Ti5VPb2O in Cm
functional: SevenNet-0 (machine-learned potential)
volume: 16.6 Å³/atom

HfSi2 in C2/c, Be substituting for Si (next to 4 Hf and 4 Si), 1 in 20
functional: LAK
remark: doubtful: it includes the strain energy of another functional's geometry
substitution energy: 0.32 eV

Cs2PdCl4 (cesium tetrachloropalladate(II)) in P4/mmm, point defect Rb_Cs, 25% Rb
functional: r2SCANh
calculated widest gap near the Fermi level: 2.938 eV
calculated gap between filled and empty levels: 2.938 eV

GaAl5P2As4 in P3m1, neutral point defect v_Al (site 2 of 5), 48-atom cell
functional: DFT-r2SCAN
mean outward shift of the defect site's first shell of neighbours: -0.032 Å
largest shift of a host atom: 0.041 Å

CaNi4Ge6 in I-42m
functional: DFT-PBEsol
density of states within about 0.4 eV of the Fermi level: 0.461 states/eV per atom
shear modulus (Hill average): 44.29 GPa
Young's modulus (Hill average): 117.8 GPa
elastic constant C11: 179.6 GPa
elastic constant C12: 78.15 GPa
elastic constant C13: 80.92 GPa

FrKCl2 in R-3m, neutral Cl vacancy, 28-atom cell
functional: DFT-PBEsol
remark: doubtful: the moment doesn't fit the electron count, so bands are partly filled on this k-mesh
net spin moment of the cell: 0.750 μB
largest spin moment on one atom: 0.022 μB

Ga2Al3P5 (100) in C2, 8.6 Å film
functional: GW (G₀W₀@r2SCAN)
calculated band gap: 1.59 eV

Rb4RhO5 in I4, Cl substituting for O (site 1 of 2), 1 in 15
functional: DFT-r2SCAN
lattice constant a: 8.498 Å
lattice constant c: 5.758 Å
mean distance from the doped site to its nearest neighbour: 2.581 Å
change in volume per atom: 5.096 %